At the r²SCAN level, nickel monosilicide in Pmmn shows a L* (CIELAB colour) of 77, a redness (a*) of 0.00, a CIELAB b* of 4 and a CIELAB chroma C* of 4.
At the r²SCAN level, Ti3Co4Sn in P4/mmm shows a L* (CIELAB colour) of 79, a redness (a*) of 0.00, a CIELAB b* of 0.00 and a CIELAB chroma C* of 0.00.
At the r²SCAN level, AuGaTi$_{2}$ in P4/mmm shows a L* (CIELAB colour) of 76, a redness (a*) of -1, a CIELAB b* of 1 and a CIELAB chroma C* of 1.
At the r²SCAN level, Mg4Cu2In5 in P2/m shows a L* (CIELAB colour) of 93, a redness (a*) of 1, a CIELAB b* of 2 and a CIELAB chroma C* of 2.
At the r²SCAN level, As$_{2}$Ca$_{2}$CuNi in P$\bar{6}$m2 shows a L* (CIELAB colour) of 64, a redness (a*) of 1, a CIELAB b* of -3 and a CIELAB chroma C* of 3.
According to r²SCAN, B$_{4}$Ca$_{2}$NiRh$_{4}$ in Fmmm has a L* (CIELAB colour) of 77, a redness (a*) of 2, a CIELAB b* of 8 and a CIELAB chroma C* of 8.
According to r²SCAN, P$_{4}$Ru$_{4}$Zr$_{3}$ in Immm has a L* (CIELAB colour) of 75, a redness (a*) of 3, a CIELAB b* of 0.00 and a CIELAB chroma C* of 3.
According to r²SCAN, Y3ScPt12 in P4/mmm has a L* (CIELAB colour) of 81, a redness (a*) of -4, a CIELAB b* of -6 and a CIELAB chroma C* of 7.